r2SCAN meta-GGA run on In1 Nb5 (110) surface [P4/mmm], 9.6 Å film finished: work function Φ = 4.6 eV
r2SCAN+D3(BJ) run on Al3 Ir1 La1 (100) surface [I4mm], 4.3 Å film finished: work function Φ = 3.0 eV
r2SCAN+SOC run on Sc5PtAu4 [P4/mmm], (110) surface, 9.4 Å film finished: work function Φ = 3.7 eV
N12 run on Ir5Pt [P4/mmm], (110) surface, 3.8 Å film finished: work function Φ = 5.5 eV
r2SCAN+D4+SOC run on Ag5 Bi1 Mg4 (110) surface [P4/mmm], 7.1 Å film finished: work function Φ = 4.0 eV
r2SCAN meta-GGA run on Cu1 Ge2 Hf2 (001) surface [C2/m], 8.6 Å film finished: work function Φ = 3.9 eV
vdW-DF run on Mg2LaAs2, (10-11) film, about 10 Å thick (on the ordered crystal's own axes), with Sb for the outermost As finished: work function Φ = 4.3 eV
GGA-PBEsol run on Ag1 Pd1 Sr2 (110) surface [P4/mmm], 10.6 Å film finished: work function Φ = 2.5 eV
HSE12 run on Ga1 Mg2 (10-10) surface [R32], 7.7 Å film finished: work function Φ = 3.4 eV
r2SCAN+SOC run on Mo2 Rh1 V3 (110) surface [P4/mmm], 4.3 Å film finished: work function Φ = 4.5 eV
r2SCAN meta-GGA run on Al1 Fe3 V2 (110) surface [P4/mmm], 8.0 Å film (remark: doubtful) finished: work function Φ = 4.7 eV
mTASK run on magnesium silicide (Mg2Si) [P-62m], (10-10) surface, 18.2 Å film (remark: doubtful) finished: work function Φ = 3.0 eV